First-principles data

[HSE] Ti3Nb2Ge3 [P63/mcm, #193], neutral niobium antisite on the germanium site, 32-site supercell, all Δμ = 0 relative to the elemental phases (remark: doubtful: it includes the strain energy of another functional's geometry): formation energy = 3.1 eV
[r²SCAN] SrAgAl6 [P4/mmm, #123], neutral vacancy on the strontium sublattice, 32-site supercell, all Δμ = 0 relative to the elemental phases: formation energy = 3.0 eV
[HSE] MgAu2Bi [P4/mmm, #123], neutral magnesium antisite on the gold site, 32-site supercell, all Δμ = 0 relative to the elemental phases (remark: doubtful: it includes the strain energy of another functional's geometry): formation energy = 0.1 eV
[GGA-PBEsol] La2AlSi [Amm2], neutral Al interstitial, 48-atom cell, from the pure elements: formation energy = 1.6 eV
[GGA-PBEsol] In3GaAl2P6 [Cm, #8], neutral copper at an interstitial site, 36-site supercell, all Δμ = 0 relative to the elemental phases: formation energy = 1.6 eV
[vdW-DF-C09] La2RuAgC [P4/mmm, #123], neutral lanthanum self-interstitial, 30-site supercell, all Δμ = 0 relative to the elemental phases (remark: doubtful: it includes the strain energy of another functional's geometry): formation energy = 3.6 eV
[rVV10] ZrMoS2Te2 [P3m1, #156], neutral vacancy on the zirconium sublattice, 24-site supercell, all Δμ = 0 relative to the elemental phases: formation energy = 3.3 eV
[MACE-MPA-0 (machine-learned potential)] Cu7GaAl4 [P-1, #2], neutral vacancy on the aluminum sublattice (next to 3 Al, 8 Cu and 1 Ga), 24-site supercell, all Δμ = 0 relative to the elemental phases: formation energy = 0.8 eV
[OFR2] ordered InP0.375As0.125Sb0.5 [Pm, #6], neutral arsenic antisite on the antimony site (site 1 of 4), 32-site supercell, all Δμ = 0 relative to the elemental phases (remark: doubtful: it includes the strain energy of another functional's geometry): formation energy = -0.3 eV
[GGA-PBEsol] ordered In0.8Ga0.2Te0.8Se0.2 [Imm2, #44], neutral indium antisite on the tellurium site (site 2 of 4), 30-site supercell, all Δμ = 0 relative to the elemental phases: formation energy = 0.5 eV
[r²SCAN] Pd5AuAs [P4/mmm], neutral Au vacancy, 28-atom cell, from the pure elements: formation energy = 1.7 eV
[HSE] NiAuAgIn2 [P3m1, #156], neutral boron at an interstitial site, 30-site supercell, all Δμ = 0 relative to the elemental phases (remark: doubtful: it includes the strain energy of another functional's geometry): formation energy = 0.6 eV